Simulation summary

compound, space group, system, functional, calculated widest gap near the Fermi level [eV], calculated gap between filled and empty levels [eV]
Ga4Se3S, P-6m2, "Cd substituting for Ga (site 2 of 4), 12.5% Cd", LDA, 0.550, 0.000